According to r2SCAN, BaCaHgP2 in P1 (P1 order with 50% unlike pairs) has a ΔE vs. Cmc21 order of 93.29 meV per atom.
According to rev-vdW-DF2, NaSnBr3 in P1 (Cm order with 57% unlike pairs) has a ΔE vs. Cmc21 order of 0.417 meV per atom.